Formula  Space group  Method  Bulk modulus [GPa]
Ti2ZrHfN4  Pmmm  GGA-PBEsol  280
NiMoTi2  P4/mmm  MACE-MPA-0 (machine-learned potential)  138